{"compound": "beta-Si3N4", "space_group": "P63/m", "system": "C on Si's site next to interstitial O, charge -1, spin 1/2, about C1 symmetry, nucleus: N with 3 Si at 1.72 to 1.76 Å, 2.92 Å from the atom with the most spin", "method": "r²SCAN on HSE06 geometries", "remark": "this charge is never the stable one; in a test radical the isotropic part was over 25% off the all-electron value", "isotropic ¹⁴N hyperfine coupling a [MHz]": 4.24, "axial ¹⁴N hyperfine coupling b (A∥ = a + 2b) [MHz]": 3.21}